Simulation summary

compound & system & functional & remark & vertical transition energy for radiative hole capture, initial charge state +1 [eV] & E_opt (vertical), hole photoionization to the valence band from charge +2 [eV] \\
\hline
A-La2O3 & carbon at the oxygen position (CO), net spin 2 μB at charge +2 and 1 μB at charge +1 & HSE & one charge is never the lowest (negative U); the host also self-traps holes; such energies were too low in their lab check & 1.97 & 4.04 \\